Within r²SCAN+D3(BJ)-ATM, BaTaBiO6 [P312] is found to have a formation energy from the elements of -2.36 eV/atom.